| formula | case | method | remark | result |
|---|---|---|---|---|
| amorphous InGaZnO4 of low density (5.53 g/cm³) | O atom (of a hydroxyl; neighbours In at 2.06 Å (which has 5 O), In at 2.10 Å (6 O); H at 0.988 Å; 0.99 Å from the defect) at interstitial H (charge +1; as a hydroxyl; nearest metals In at 2.6 Å, In at 2.6 Å, Ga at 2.8 Å, Zn at 3.1 Å and In at 3.1 Å) | HSE06 ΔSCF on r2SCAN geometries | a learned potential made the glass; includes a lasting rearrangement of the glass; without the cell's charged background, about 0.2 eV higher per unit of positive charge | O 1s core-level binding energy shift relative to the O average in the defect-free film 1.21 eV |
| nitrided SiO2 film on the Si(001) substrate | O atom (bonded to 2 Si at 1.61 to 1.64 Å with an angle of 152°; 2.0 Å from the defect's centre; 5.5 Å into the amorphous SiO2 from the interface) at a Si dangling bond (backed by three O) with added F (charge 0; 5.6 Å into the amorphous SiO2 from the interface) in a stack | PBEsol ΔSCF on HSE06 geometries | atoms' shifts narrowly missed their lab check; one small model of the interface | ΔBE (O 1s, same atom, with defect minus without) 0.34 eV; initial-state O 1s binding energy shift relative to the same atom in the defect-free structure 0.22 eV; final-state contribution to the O 1s core-level shift relative to the same atom without the defect 0.12 eV |
| α-cristobalite SiO2(101) with 4.9 single silanols per nm² | O atom (in C12H29HfO4; bonded to H, C and Hf; donating an H bond to O) of reacted Hf(OiPr)4 (turned into C12H29HfO4 (with H from the slab, on O)), coverage 0.61 per nm² | PBEsol ΔSCF on r2SCAN+rVV10 geometries | not checked against measurements; other products may be lower | core-level O 1s binding-energy shift (relative to O bonded to C and Hf in gaseous Hf(OiPr)4) 1.87 eV |